DFT results

Sn₂Ba in Fd3̄m; MS-PBEl; E_f -0.6 eV per atom
Al₂Se₅ in I4/m; GGA-PBEsol; E_f -0.6 eV per atom
CsPSSe2 in Immm; HSE; E_f -0.7 eV per atom
AlRh₄Mg₃ in P4/mmm; r²SCAN; E_f -0.7 eV per atom